Calculated properties

Q: What does r2SCAN+rVV10 give for Ba₁₂Pt₅Ag [C2/m]?
A: The 5d-projected local density of states at the Fermi level per eV per barium atom is 0.55, the 5d-projected local density of states at the Fermi level per eV per platinum atom is 0.036 and the 4d-projected local density of states at the Fermi level per eV per silver atom is 0.010.

Task: estimate the r2SCAN result for Pt₃Se₄ [Fd-3m].
Answer: 5d-projected local density of states at the Fermi level per eV per platinum atom 0.26 and 4p-projected local density of states at the Fermi level per eV per selenium atom 0.23

Q: What does r2SCAN give for ScMoGe [Pnma]?
A: The 3d-projected local density of states at the Fermi level per eV per scandium atom is 0.50, the 4d-projected local density of states at the Fermi level per eV per molybdenum atom is 0.66, the 4s-projected local density of states at the Fermi level per eV per germanium atom is 0.007 and the 4p-projected local density of states at the Fermi level per eV per germanium atom is 0.10.

Task: estimate the r2SCAN result for Y6Zn5Si [Cmmm].
Answer: 4d-projected local density of states at the Fermi level per eV per yttrium atom 1.28, 3d-projected local density of states at the Fermi level per eV per zinc atom 0.021 and 3p-projected local density of states at the Fermi level per eV per silicon atom 0.20

Q: What does r2SCAN give for CaMg₅Au₂ [Immm]?
A: The 3d-projected local density of states at the Fermi level per eV per calcium atom is 0.58 and the 5d-projected local density of states at the Fermi level per eV per gold atom is 0.040.

Task: estimate the r2SCAN result for BaZn [Pm-3m].
Answer: 5d-projected local density of states at the Fermi level per eV per barium atom 0.91 and 3d-projected local density of states at the Fermi level per eV per zinc atom 0.005

Task: estimate the r2SCAN result for Ca₃Rh₂P₂ [Pbcm].
Answer: 3d-projected local density of states at the Fermi level per eV per calcium atom 0.14, 4d-projected local density of states at the Fermi level per eV per rhodium atom 0.22 and 3p-projected local density of states at the Fermi level per eV per phosphorus atom 0.16

Q: What does r2SCAN give for Ba₅Sr₄ [I4/mmm]?
A: The 5d-projected local density of states at the Fermi level per eV per barium atom is 0.87 and the 4d-projected local density of states at the Fermi level per eV per strontium atom is 0.70.

Q: What does r2SCAN give for CaLa₂Ag₃ [P4/mmm]?
A: The 3d-projected local density of states at the Fermi level per eV per calcium atom is 0.46, the 5d-projected local density of states at the Fermi level per eV per lanthanum atom is 1.31, the 4f-projected local density of states at the Fermi level per eV per lanthanum atom is 0.13 and the 4d-projected local density of states at the Fermi level per eV per silver atom is 0.068.

Task: estimate the r2SCAN result for SrAg₂Au₃ [Cmcm].
Answer: 4d-projected local density of states at the Fermi level per eV per strontium atom 0.30, 4d-projected local density of states at the Fermi level per eV per silver atom 0.054 and 5d-projected local density of states at the Fermi level per eV per gold atom 0.061

Task: estimate the r2SCAN result for NiAuGa [C2/m].
Answer: 3d-projected local density of states at the Fermi level per eV per nickel atom 0.43, 5d-projected local density of states at the Fermi level per eV per gold atom 0.083, 4s-projected local density of states at the Fermi level per eV per gallium atom 0.086 and 4p-projected local density of states at the Fermi level per eV per gallium atom 0.26

Q: What does r2SCAN give for La₂Ir₅Zn₅ [Pmmm]?
A: The 5d-projected local density of states at the Fermi level per eV per lanthanum atom is 0.60, the 4f-projected local density of states at the Fermi level per eV per lanthanum atom is 0.068, the 5d-projected local density of states at the Fermi level per eV per iridium atom is 0.71 and the 3d-projected local density of states at the Fermi level per eV per zinc atom is 0.023.

Q: What does r2SCAN give for RhPd₂Sn₂ [Cmc2₁]?
A: The 4d-projected local density of states at the Fermi level per eV per rhodium atom is 0.62, the 4d-projected local density of states at the Fermi level per eV per palladium atom is 0.24, the 5s-projected local density of states at the Fermi level per eV per tin atom is 0.068 and the 5p-projected local density of states at the Fermi level per eV per tin atom is 0.37.

Q: What does r2SCAN give for LaMg₃Ni [P2₁/m]?
A: The 5d-projected local density of states at the Fermi level per eV per lanthanum atom is 0.85, the 4f-projected local density of states at the Fermi level per eV per lanthanum atom is 0.095 and the 3d-projected local density of states at the Fermi level per eV per nickel atom is 0.32.

Q: What does r2SCAN give for TiFeCuSn [F-43m]?
A: The 3d-projected local density of states at the Fermi level per eV per titanium atom is 0.74, the 3d-projected local density of states at the Fermi level per eV per iron atom is 0.39, the 3d-projected local density of states at the Fermi level per eV per copper atom is 0.10, the 5s-projected local density of states at the Fermi level per eV per tin atom is 0.005 and the 5p-projected local density of states at the Fermi level per eV per tin atom is 0.14.

Task: estimate the r2SCAN result for Y₆PSe₂S₃ [C2/m].
Answer: 4d-projected local density of states at the Fermi level per eV per yttrium atom 0.62, 3p-projected local density of states at the Fermi level per eV per phosphorus atom 0.076, 4p-projected local density of states at the Fermi level per eV per selenium atom 0.073 and 3p-projected local density of states at the Fermi level per eV per sulfur atom 0.053

Task: estimate the r2SCAN result for Ca₃Al₂Sn₄ [C2/m].
Answer: 3d-projected local density of states at the Fermi level per eV per calcium atom 0.10, 3p-projected local density of states at the Fermi level per eV per aluminum atom 0.060, 5s-projected local density of states at the Fermi level per eV per tin atom 0.020 and 5p-projected local density of states at the Fermi level per eV per tin atom 0.11

Q: What does r2SCAN give for Ce₆Pd₁₃Cd₄ [Im-3m]?
A: The 5d-projected local density of states at the Fermi level per eV per cerium atom is 0.47, the 4f-projected local density of states at the Fermi level per eV per cerium atom is 0.57, the 4d-projected local density of states at the Fermi level per eV per palladium atom is 0.077 and the 4d-projected local density of states at the Fermi level per eV per cadmium atom is 0.005.

Task: estimate the r2SCAN result for ZrRh₂Au [P4/mmm].
Answer: 4d-projected local density of states at the Fermi level per eV per zirconium atom 0.22, 4d-projected local density of states at the Fermi level per eV per rhodium atom 1.04 and 5d-projected local density of states at the Fermi level per eV per gold atom 0.30

Task: estimate the r2SCAN result for MnZr₅N₆ [C2/m].
Answer: 3d-projected local density of states at the Fermi level per eV per manganese atom 0.13, 4d-projected local density of states at the Fermi level per eV per zirconium atom 0.51 and 2p-projected local density of states at the Fermi level per eV per nitrogen atom 0.11

Q: What does r2SCAN+U give for Mn₃O(SeO₃)₃ [C2/m]?
A: The 3d-projected local density of states at the Fermi level per eV per manganese atom is 0.13, the 4p-projected local density of states at the Fermi level per eV per selenium atom is 0.013 and the 2p-projected local density of states at the Fermi level per eV per oxygen atom is 0.029.

Q: What does r2SCAN give for GdPt₂InSi [P4/nmm]?
A: The 5d-projected local density of states at the Fermi level per eV per gadolinium atom is 0.79, the 4f-projected local density of states at the Fermi level per eV per gadolinium atom is 0.054, the 5d-projected local density of states at the Fermi level per eV per platinum atom is 0.35, the 5s-projected local density of states at the Fermi level per eV per indium atom is 0.045, the 5p-projected local density of states at the Fermi level per eV per indium atom is 0.54 and the 3p-projected local density of states at the Fermi level per eV per silicon atom is 0.42.

Q: What does r2SCAN+rVV10 give for Ca2LaZn2Ge2 [R-3m]?
A: The 3d-projected local density of states at the Fermi level per eV per calcium atom is 0.61, the 5d-projected local density of states at the Fermi level per eV per lanthanum atom is 1.07, the 4f-projected local density of states at the Fermi level per eV per lanthanum atom is 0.078, the 3d-projected local density of states at the Fermi level per eV per zinc atom is 0.009, the 4s-projected local density of states at the Fermi level per eV per germanium atom is 0.006 and the 4p-projected local density of states at the Fermi level per eV per germanium atom is 0.11.

Q: What does r2SCAN give for La₂IrIn [P4/mmm]?
A: The 5d-projected local density of states at the Fermi level per eV per lanthanum atom is 0.62, the 4f-projected local density of states at the Fermi level per eV per lanthanum atom is 0.075, the 5d-projected local density of states at the Fermi level per eV per iridium atom is 0.43, the 5s-projected local density of states at the Fermi level per eV per indium atom is 0.048 and the 5p-projected local density of states at the Fermi level per eV per indium atom is 0.50.